First-principles data

[r2SCAN shifted to the HSE06 gap] K2SeF6 [P-3m1]: ordinary refractive index at 589 nm = 1.67, index of refraction for c-polarized light (589 nm) = 1.64
[r2SCAN+rVV10] C13H10BrNO2 [P-1]: me* at 13° from b = 5.5 m_e, me* (15° from [001]) = 27 m_e, electron effective mass at 10° from the normal to the bc plane = 46 m_e